crystal	system	theory	remark	result
V_O with 2 N substituting for 2 adjacent O, near the amorphous SiO2/amorphous InGaZnO4 interface	1.3 angstroms inside the InGaZnO4 (amorphous) from interface 1	TASK	one site in one model; shallow levels aren't counted; the defect moves or rebonds away from this site; includes a wider rearrangement of the stack; a more oxidized form may be more stable	equilibrium trap charge state with E_F at E_v of a-InGaZnO4 6 e
V_O with added H near the a-HfO2/a-InGaZnO4 interface	2.0 angstroms inside the InGaZnO4 (amorphous) from interface 2	HISS	one site in one model; shallow levels aren't counted; the passivant doesn't stay bonded at the defect; includes a wider rearrangement of the stack; its depth differs with its charge	equilibrium trap charge state with E_F at E_v of a-InGaZnO4 3 e; stable charge state with the Fermi level at the conduction band minimum of a-InGaZnO4 1 e